DFT results

Formula, Symmetry, System, Method, Remark, Result
polar orthorhombic (Pca21) HfO2 with Al on 3.12% of the cation sites and H on 1.56% of the anion sites, -, "stress-free, one quasi-random Hf31AlO63H cell", r2SCAN, not checked against measurements, mean high-frequency relative permittivity 4.69
elementary step Cu(hfac)(cod)* → Cu(cyclo[CCH2CH2CHCHCH2CH2CH])(hfac)* + H* on θ-CuAl2(001) (Al termination) precovered with 1.6 CH3CH(CH2)CH3/nm², -, "1.83 nm² cell, cod: 1,5-cyclooctadiene, hfac: hexafluoroacetylacetonate", harmonic transition-state theory on r²SCAN+rVV10//rev-vdW-DF2, "the same calculation in rev-vdW-DF2 missed its lab check on clean surfaces' barriers; the surface itself rearranges; an adsorbed state may be short-lived; it may split as it lands; the layer has a lower arrangement that the search missed; the barrier may be too high, as the path starts above the reactants' lowest state; the barrier may be too low, as DFT didn't follow the whole path; may be too fast, as any rise to the separated fragments isn't counted", log10 kf(200 °C) in s⁻¹ 1.5; log10 kf(300 °C) in s⁻¹ 3.5; log10 kf(400 °C) in s⁻¹ 4.9
zinc-blende GaAs, F-43m, "S on As's site next to Si on Ga's site, charge 0, atom: Ga with 1 S at 2.35 Å and 3 As at 2.43 to 2.45 Å, 2.3 Å from the defect", r2SCAN, -, Ga Bader charge q (ground state) 0.78 e; change in Ga Bader charge relative to the perfect crystal 0.11 e
adsorbate-free Ta(110), -, "reaction C5H5* → C5H4* + H* (ligand's decomposition on a metal; following CpH → C5H5* + H), 1.23 nm² cell", r²SCAN+rVV10, -, ZPVE correction to the activation barrier -0.16 eV; ZPE(final state) − ZPE(initial state) -0.10 eV
"Br-substituted 2H-WSe2 (P63/mmc, 6.25% of the Se sublattice, 2.0×10²¹ dopants/cm³)", -, "bulk layered crystal, periodic array of neutral dopants, at the undoped r2SCAN+rVV10 lattice, no spin-orbit coupling", LAK on r²SCAN+rVV10 geometries, not checked against measurements, "EF − EC (rigid-band approximation, undoped host at the same electron concentration) 0.296 eV; rigid-band density of states at the Fermi level of the undoped host at the same electron concentration 1.5e+22 per eV per cm³"
zirconium(IV) carbide, Fm-3m, interstitial Ag diffusion, r2SCAN, not checked against measurements, "3D migration barrier 2.48 eV; highest saddle-point energy along the Ag diffusion path relative to bulk Ag 9.72 eV; ΔE (true interstitial − most stable form, on a host atom's site) 1.55 eV; direct interstitial hopping barrier (no intermediate substitutional configuration) 0.93 eV"
the reaction MoO2Br2* → MoOBr2* + O* on Mo(321) precovered with 5.4 Al per nm², -, 1.11 nm² cell, r²SCAN+rVV10//rev-vdW-DF2, the same calculation in rev-vdW-DF2 missed its lab check on clean surfaces' barriers; it may split as it lands, "intrinsic activation energy of the surface step, from the adsorbed reactant 0.43 eV"
Fe_Ti–V_O at the 180° (110) DW in t-PbTiO3, -, "with a and b clamped to SrTiO3, charge +1, defect at (0.5, 0.5, 0.5) and (0.5, 0.5, 0) of the non-polar parent's cell, one defect per 91 Å² of wall", r²SCAN on r²SCAN+rVV10 geometries, not checked against measurements, "DW migration barrier, defect-free, same wall area 0.353 eV"
the reaction SiHF2* → SiHF* + F* on Si-terminated Mo5Si3(110), -, -, rev-vdW-DF2, -, "length of the breaking Si-F bond in the transition state 2.07 angstrom; imaginary frequency of the transition state (magnitude, rigid slab) 76 cm^-1; q_Bader(ads) at the TS -0.63 e; ΔE_ZPE‡ for the forward reaction -0.03 eV"
copper, Fm-3m, "random substitution of copper by chlorine, 5.8 per 100 lattice sites, atoms at rest, averaged over directions", PBEsol + Kubo-Greenwood, -, electrical resistivity in the T → 0 limit 51.2 μΩ-cm; concentration-normalised residual resistivity of the defects 8.9 μΩ cm per % of sites
Mo3Al, Pm-3n, "point defect Mg(Mo), rich limits set by the pure elements or spontaneous vacancies, ignoring other compounds", r2SCAN, not checked against measurements, "Mg impurity formation energy in the Mo-rich limit, referenced to bulk Mg 1.85 eV; Mg impurity formation energy in the Al-rich limit, referenced to bulk Mg 1.51 eV"
amorphous HfO2 film on a monolayer of WS2, -, O atom (bonded to 3 Hf at 2.00 to 2.30 Å; 3.5 Å from the defect's centre; 6.7 Å into the amorphous HfO2 from the interface) at an O vacancy (charge +2; 6.2 Å into the amorphous HfO2 from the interface) in a stack, HSE06 ΔSCF on HSE06+D3(BJ) geometries, atoms' shifts narrowly missed their lab check; one small model of the interface; includes a wider rearrangement of the stack, O 1s chemical shift from the average binding energy in the bulk-like region of the amorphous HfO2 in the absence of the defect 0.42 eV
tantalum disilicide, P6222, "In in solid solution, rich limits set by the pure elements or spontaneous vacancies, ignoring other compounds", RPBE on r²SCAN geometries, the same calculation in r2SCAN missed its lab check, "Ta-rich equilibrium activation enthalpy of diffusion via V_Si, with its most stable site as the zero of energy 1.82 eV; activation energy for Si-vacancy-mediated diffusion at equilibrium under Si-rich conditions, referenced to the most stable site 2.48 eV"
amorphous phase of In-Ga-Zn-O with 1:3:6 cation stoichiometry, -, "Zn atom (bonded to 4 O at 1.99 to 2.05 Å), defect-free, quenched sample 7", r2SCAN, such values missed their lab check; a learned potential made the glass, ⁶⁷Zn quadrupolar coupling constant C_Q -12.9 MHz; EFG asymmetry parameter η 0.76
non-crystalline In-Zn oxide of metal composition In:Zn = 1:1, -, "O atom (bonded to 1 In and 2 Zn; 2.63 Å from the defect) at interstitial H (charge -1; as a hydroxyl; nearest metals Zn at 2.6 Å, Zn at 2.6 Å, In at 2.7 Å, In at 2.7 Å and Zn at 3.0 Å)", r2SCAN, "such values missed their lab check; a learned potential made the glass; it may ionize in a larger cell; metals trap two of the electrons, and in HSE06 such forms are almost never as stable as charge +1; includes a lasting rearrangement of the glass", ¹⁷O C_Q 4.58 MHz; EFG asymmetry parameter η 0.78
wurtzite GaN, P63mc, "Ca on Ga's site next to interstitial F, charge -1, C1 symmetry, local vibrational mode: the highest of 9, mostly of atoms other than the defect's F", r2SCAN, -, harmonic wavenumber 851 cm^-1; harmonic frequency ω with nitrogen-15 substituted for one nitrogen-14 atom at a distance of 2.36 Å from the defect's fluorine 827 cm^-1